{"formula": "a-InGaZnO₄ obtained at a quenching rate of 3 K ps⁻¹", "case": "O atom (bonded to 1 In, 1 Ga and 2 Zn; 3.90 Å from the defect) at interstitial H (charge -1; as H on metal; nearest metals Zn at 1.8 Å, In at 2.0 Å, In at 2.4 Å, Ga at 2.7 Å and Ga at 2.7 Å)", "xc": "HSE06 on r²SCAN geometries", "remark": "such values missed their lab check; a learned potential made the glass; usually not the lowest form at this charge", "quadrupole coupling C_Q of ¹⁷O [MHz]": 1.99}